Simulation summary

monoclinic Cu$_2$Sc$_2$S$_3$Te (space group C2)
functional: PET-OMat-S (machine-learned potential)
elastic Debye temperature: 318.0 K

rhombohedral TaPdS$_2$ (space group R-3m)
functional: DFT (PBEsol)
elastic Debye temperature: 318.6 K